DFT results

Within PET-MAD-S 1.6 (machine-learned potential), BaAgAs (P63/mmc) is found to have a bulk modulus B_0 of 50 GPa. Ta2N (R-3m) was studied in DFT (LDA), where its calculated E_gap equals 0.00 eV. As measured, Ta2N (phase not stated) has a band gap of 0 eV (metallic, no gap). tetragonal Mg3AsP (P-42m) (superlattice with 2/2 periodicity) was studied in DFT-PBE (remark: doubtful: it includes the strain energy of another functional's geometry), where its enthalpy of formation equals -0.43 eV/atom. hexagonal delafossite copper scandium oxide was studied in DFT-PBEsol (remark: doubtful), where its harmonic mean of the directional hole effective masses equals 1.902 m₀.